First-principles data

Compound, Case, Functional, Remark, "Log10 of the reaction probability per collision from the gas (300 °C, if the layer doesn't block it)"
N2H4* dissociation to 2 NH2* on the Rh(111) surface covered with 9.9 CO per nm², 1.01 nm² cell, harmonic transition-state theory on rev-vdW-DF2, this method missed its lab check on clean surfaces' barriers; any barrier to entering the layer is left out, 0.0